Calculated properties

Q: What does r2SCAN+rVV10 give for the reaction Si-F + H2 → Si-H + HF of one molecule with one Si-F bond in fluorinated silicate glass (SiOF) containing 7 at.% F (Si36F8O68 cell) (at one 1.59 Å bond picked for a low transition state, with the attacked Si bonded to F at 1.59, O at 1.60, O at 1.60 and O at 1.62 Å, and the leaving F to 1 Si, at the transition state) (remark: the glass is a bond-switching model)?
A: The imaginary wavenumber with the rest of the glass held still is 764 cm-1, the distance from the attacked Si to the leaving F is 2.01 Å, the distance from the attacked Si to the molecule's attacking H is 1.66 Å, the distance from the molecule's attacking H to the transferred H is 0.94 Å and the distance from the leaving F to the transferred H is 1.25 Å.